transition-state theory on r²SCAN+rVV10 gives the reaction HfCp2Cl2 → C10H9Cl2Hf* + H* (by C-H scission; HfCp2Cl2 = dichlorobis(cyclopentadienyl)hafnium) on clean Mo(110) (A = 1.12 nm², P = 10 Pa) (remark: this method missed its lab check on sticking probabilities; from a constrained structure, not a true saddle; with estimated vibrations) a log10 of the rate constant of the reverse reaction in s⁻¹ at 250 °C of -6.3 and a log10 of the reactive sticking coefficient at 250 °C of 0.0.

transition-state theory on r²SCAN+rVV10 gives the reaction O-H* + Hf(MeCp)2Me(OMe) → O-Hf(MeCp)2Me* + MeOH (Hf(MeCp)2Me(OMe) = methoxo(methyl)bis(methylcyclopentadienyl)hafnium) at a full inhibitor layer of bis(dimethylamino)dimethylsilane (bound by SiMe2(NMe2)2 + H* → SiC4H12N* + C2H7N; 1.7 per nm²) on a-HfO2 (6.7 OH/nm²) (A = 1.19 nm², P = 10 Pa) (remark: not checked against measurements; a product has no bond to the surface, and might desorb; a surface atom is drawn up, over an unknown barrier; from a constrained structure, not a true saddle; one patch of a glass that a learned potential made; with estimated vibrations) a log10 of the rate constant of the reverse reaction in s⁻¹ at 250 °C of 6.1.

transition-state theory on rev-vdW-DF2//r²SCAN+rVV10 predicts that the reaction MoCl5 → MoCl4* + Cl* at a full inhibitor layer of aniline (bound by aniline → C6H6N* + ½ H2; 4.5 per nm²), less one molecule per cell, on clean (100)-oriented TiN surface (A = 1.78 nm², P = 10 Pa) (remark: not checked against measurements; from a constrained structure, not a true saddle; the top may be a constrained point on the way into the layer; with estimated vibrations) has a log10 of the rate constant of the reverse reaction in s⁻¹ at 400 °C of -8.8 and a log10 of the reactive sticking coefficient at 400 °C of -0.2.

transition-state theory on rev-vdW-DF2//r²SCAN+rVV10 gives the reaction O-H* + HfCp(NMe2)3 → O-Hf(C5H5)(NMe2)2* + HNMe2 (HfCp(NMe2)3 = (cyclopentadienyl)tris(dimethylamido)hafnium) at a full inhibitor layer of 1,3-dimethylimidazol-2-ylidene (bound by IMe + H* → C5H9N2*; 0.7 per nm²) on a-SiO2 (4.1 OH/nm²) (A = 1.45 nm², P = 10 Pa) (remark: not checked against measurements; an unconfirmed saddle; one patch of a glass that a learned potential made; the slab has a lower form; with estimated vibrations) a log10 of the rate constant of the reverse reaction in s⁻¹ at 250 °C of 6.4 and a log10 of the reactive sticking coefficient at 250 °C of 0.0.